DFT results

1. Si solute at the hcp Ru (21-31) twin boundary, occupying Ru lattice sites, 3.21 solutes per nm²: r²SCAN (remark: the solute changed the boundary's structure) shortest Si-Ru distance 2.30 Å, Bader charge of the Si solute 0.68 e, expansion normal to the boundary, relative to the clean one -0.08 Å